RS-DDH run on tetragonal Rb5CuO2Te (P4/mmm, no. 123) finished: computed band gap = 3.08 eV